Simulation summary

| Formula | Space group | System | Theory | Lattice constant a [angstrom] | b lattice parameter [angstrom] | Lattice parameter c [angstrom] | Average bond length at the dopant site (6 nearest neighbors) [angstrom] | Lattice volume change on a per-atom basis [%] |
|---|---|---|---|---|---|---|---|---|
| H4CdZnO4 | P2/m | Al substituting for Zn, 1 in 4 | r2SCAN+D3(BJ) | 4.590 | 3.301 | 5.860 | 1.925 | 0.736 |